Computed values

HSE06 run on missing nitrogen atom with 2 added hydrogen atoms near the interface of Si3N4 with the polar faces of GaN, Ga-face (0001) GaN/a-Si3N4 interface 1, 5.1 Å into the Si3N4 (remark: one site in one model; includes a wider rearrangement of the stack; its rebonding leaves an atom further out short of a bond; the passivant doesn't stay bonded at the defect; not checked against measurements) finished: energy required to remove 2 H as free atoms, with the charge staying at +3 = 6.56 eV, dissociation energy into 2 free H atoms, Fermi level at the VBM of GaN = 6.56 eV
r2SCAN run on V_O–2H complex near the HfO2/GaN(0001) interface, Ga-face (0001) GaN/a-HfO2 interface 1, 0.8 Å into the HfO2 (remark: one site in one model; includes a wider rearrangement of the stack; a lower structure may be missing; the passivant doesn't stay bonded at the defect; not checked against measurements) finished: dissociation energy into 2 free H atoms, Fermi level at the VBM of GaN = 7.10 eV
r2SCAN run on missing nitrogen atom with 2 added hydrogen atoms near the interface of SiO2 with the polar faces of GaN, at a depth of 1.3 Å in GaN, measured from interface 1 between its Ga face (0001) and SiO2 (remark: one site in one model; the defect moves or rebonds away from this site; includes a wider rearrangement of the stack; its depth differs with its charge; not checked against measurements) finished: energy required to remove 2 H as free atoms, with the charge staying at +1 = 5.56 eV, binding energy vs. 2 free H atoms (bound if > 0), Fermi energy at the conduction-band minimum of GaN = 5.30 eV